Computed values

With r²SCAN+rVV10, we obtain for Ca(OF$_2$)$_2$(PF$_6$)$_2$ (P$\bar{1}$) a shear modulus of 5 GPa and an E of 13 GPa.
With perturbation theory (r²SCAN), we obtain for CsSn$_3$BiSb$_2$ (Pnma) (temperature: 900, bands: hse06, carriers: electrons, doping: 19) an ε$_∞$ (AMSET input) of 13.1.
Calculations on the (10$\bar{1}$3) facet of MoZn$_2$ (P6$_3$/mmc) with r²SCAN yield a γ$_{surf}$ of 2.0 J m⁻².
With HSE06, we obtain for Ca$_2$C (Fm$\bar{3}$m) an enthalpy of formation of 0.4 eV/atom.